- MgGeO$_2$ (No. 6): PBE hole mass (harmonic mean over directions) 2.426 m_e
- SnHfSr$_2$O$_6$ (No. 87): PBE (remark: doubtful) hole mass (harmonic mean over directions) 2.099 m_e
- TaLuLa$_2$O$_7$ (No. 65): r2SCAN (remark: doubtful) hole mass (harmonic mean over directions) 1.509 m_e
- Pb5Se2Te3 (C2/m), +0.5% biaxial strain in the (001) plane: PBEsol hole mass (harmonic mean over directions) 0.106 m_e, energy relative to the unstrained cell 0.461 meV/atom, mean in-plane stress, positive in tension 0.484 GPa
- antifluorite sodium oxide: r2SCAN+D3(BJ) (remark: doubtful) hole mass (harmonic mean over directions) 5.284 m_e
- ZnCdGeSiO6 (R3), +3% uniaxial strain along [0001]: PBEsol (remark: doubtful) hole mass (harmonic mean over directions) 2.218 m_e
- Mg4Hg2SeSTe4 (C2, #5): PBEsol hole mass (harmonic mean over directions) 0.306 m_e
- Ti$_3$ZrO$_8$ (No. 21), +2.4% biaxial strain parallel to (010), zero out-of-plane strain: r2SCAN (remark: doubtful) hole mass (harmonic mean over directions) 2.450 m_e
- Ga$_2$InAlS$_6$ (No. 146): LDA hole mass (harmonic mean over directions) 0.595 m_e
- CuSbOS (R3m): r2SCAN (remark: doubtful) hole mass (harmonic mean over directions) 0.588 m_e
- IF$_3$ (iodine trifluoride) (No. 36): SCAN hole mass (harmonic mean over directions) 1.451 m_e
- PbSbS2Br (C2/m), +2% uniaxial strain along [100], other dimensions held: PBEsol hole mass (harmonic mean over directions) 0.929 m_e, energy relative to the unstrained cell 1.759 meV/atom, uniaxial stress, positive in tension 1.001 GPa